Simulation summary

At the HISS level, the (110) facet of Tl$_{2}$Cu$_{2}$SnSe$_{4}$ [Fmm2] (d$_{slab}$ = 8.0 Å) shows a calculated band gap of 1.9 eV. At the r²SCAN level, a neutral Se vacancy (VSe) in AuGaSe$_{2}$ [P4$_{2}$/m] (supercell of 32 atoms) shows a mean radial shift ⟨Δr⟩ of the defect's first neighbours (negative if inward) of -0.219 Å and a maximum displacement of a host atom from its unrelaxed position of 0.813 Å. At the r²SCAN level, a neutral As vacancy (VAs) (site 5 of 7) in In$_{4}$Al$_{4}$PAs$_{7}$ [R3m] (supercell of 48 atoms) (remark: doubtful: the moment doesn't fit the electron count, so bands are partly filled on this k-mesh) shows a M$_{tot}$ per cell of 0.875 Bohr magnetons and a maximum site-projected spin moment of 0.094 Bohr magnetons. According to r²SCAN, Ag$_{2}$Te$_{2}$S [C2/m] has an average nearest-neighbor distance for tellurium atoms of 2.584 Å. According to PBEsol, a neutral Fe vacancy (VFe) (next to 8 Fe) in Fe$_{5}$Co$_{2}$Ni [I4/mmm] (vs. pure elements, 32 atoms/cell) has a ΔE$_{f}$ of 1.7 eV. According to HSE06, the (100) surface of MgHgTe2 [Pmn21] (4.6 Å film) has an avg. NN distance r$_{NN}$ of 2.732 Å, a geometric slab thickness excluding atomic radii of 2.865 Å and a separation of the closest pair of atoms of 2.721 Å. At the HSE03 level, an In-for-Ag substitution (InAg) in AgNCO [R$\bar{3}$] (doped with 16.7% indium) shows a calculated widest band gap in the vicinity of the Fermi level of 3.507 eV and a calculated gap between the highest occupied and lowest unoccupied levels of 3.507 eV. According to vdW-DF2, the (0001) facet of A-type plutonium(III) oxide (d$_{slab}$ = 11.7 Å) has a magnetization M of 2.0 μ_B/atom. At the BEEF-vdW level, Pd substituting for Cu in V3Cu2 [I4/mmm] (1 in 10) shows a substitution energy of -0.6 eV. According to PBEsol, ScRhPtSn [I-4m2] has a C$_{13}$ of 147.8 GPa, a C$_{33}$ of 250.7 GPa, a C$_{44}$ of 71.44 GPa, a Voigt-Reuss-Hill Poisson ratio ν$_{VRH}$ of 0.337, a speed of sound (longitudinal, polycrystalline) of 4.694 km/s and a S-wave velocity of the polycrystalline material of 2.326 km/s. At the vdW-DF2 level, a Bi-for-Se substitution (BiSe) (next to 3 Cu and 1 Ge) in orthorhombic copper germanium selenide [Imm2] (sublattice concentration 1/15) shows an electronic density of states near the Fermi level (within about 0.4 eV) of 0.272 states/eV per atom. According to PBEsol, an In-for-Cd substitution (InCd) (site 3 of 3) in MgCd$_{5}$Te$_{6}$ [P2] (sublattice concentration 1/10) (remark: doubtful) has a M$_{tot}$ per cell of 0.219 Bohr magnetons and a maximum site-projected spin moment of 0.049 Bohr magnetons.